Calculated properties

With r2SCAN+rVV10, we obtain for layered hexagonal GaN co-doped with 16.7 cat% Zn and 16.7 cat% Si, held flat (wz (0001) in-plane lattice, ε$_∥$ = -2%, 1 SQS, Ga$_{32}$Zn$_8$Si$_8$N$_{48}$) an effective coordination number (ECN) of N of 3.1 and an average bond length of N of 1.813 Å.